Computed values

Crystal & Case & Theory & Remark & Reverse reaction barrier with respect to separately adsorbed products [eV] & E$_{TS}$ − E(gas-phase reactant) [eV] \\
\hline
the reaction H2* → 2 H* on Ru(10-15) precovered with 2.4 acac per nm² & 1.69 nm² cell, acac: acetylacetonate & optB88-vdW//rev-vdW-DF2 & the same calculation in rev-vdW-DF2 missed its lab check on clean surfaces' barriers & 0.64 & -0.33 \\